## OH-terminated α-cristobalite SiO$_{2}$(101) with 4.9 single Si-OH groups per nm², band of the C-C stretch of CH bonded to two C and Ru (the lower in wavenumber of 2 such; one mode per cell) at the reacting site after the step O-H* + RuCp2 → O-Ru(C5H5)* + CpH, A$_{cell}$ = 1.6 nm²
r2SCAN+rVV10 results
remark: such values missed their lab check in r2SCAN+rVV10; the product may have lower forms
band position (harmonic approximation): 1119 cm^-1
vibrational wavenumber in the harmonic approximation with hydrogen exchanged for deuterium: 1061 cm^-1

## HfO2 (Pca21), Si on Hf's site next to Ta on Hf's site, charge +1, C1 symmetry, local vibrational mode: the 3rd highest of 3
PBEsol at r2SCAN's lattice results
remark: its lab check passed, but had no case like this; the structure may be metastable in r2SCAN; may lie within the host's longitudinal optical band
harmonic wavenumber ν̃: 767 cm^-1